Calculated properties

ZrSiC₂ [P3m1], under biaxial strain of -1% in the (0001) plane | DFT-PBE | energy relative to the unstrained cell: 2.714 meV/atom | mean in-plane stress, positive in tension: -3.154 GPa
wurtzite zinc telluride [P6₃mc], under biaxial strain of +1.5% in the (0001) plane | bond-order (force field) | energy relative to the unstrained cell: 3.689 meV/atom | mean in-plane stress, positive in tension: 1.376 GPa